Within r2SCAN meta-GGA, aluminum hopping between interstitial positions in zinc-blende gallium(III) arsenide (path: the lowest for long-range travel, charge +3) (remark: this method missed its lab check) is found to have a migration energy E$_{m}$ at ΔV/V$_{0}$ = -1.5% (hydrostatic) of 0.929 eV, a migration energy E$_{m}$ at ΔV/V$_{0}$ = +1.5% (hydrostatic) of 0.923 eV, a minimum hopping barrier among orientations at ε$_{biaxial}$ = -2% in the (001) plane of 0.924 eV, a minimum hopping barrier among orientations at ε$_{biaxial}$ = +2% in the (001) plane of 0.908 eV, an E$_{m}$ under [110] uniaxial stress at -1% strain (most favourable orientation) of 0.920 eV and an E$_{m}$ under [110] uniaxial stress at +1% strain (most favourable orientation) of 0.918 eV.

Within r2SCAN meta-GGA, lithium hopping between interstitial positions in bixbyite indium sesquioxide (path: the lowest for long-range travel, charge +1) (remark: not checked against measurements) is found to have a migration energy E$_{m}$ at ΔV/V$_{0}$ = -1.5% (hydrostatic) of 0.454 eV, a migration energy E$_{m}$ at ΔV/V$_{0}$ = +1.5% (hydrostatic) of 0.471 eV, a minimum hopping barrier among orientations at ε$_{biaxial}$ = -2% in the (001) plane of 0.438 eV, a minimum hopping barrier among orientations at ε$_{biaxial}$ = +2% in the (001) plane of 0.454 eV, an E$_{m}$ under [110] uniaxial stress at -1% strain (most favourable orientation) of 0.438 eV and an E$_{m}$ under [110] uniaxial stress at +1% strain (most favourable orientation) of 0.451 eV.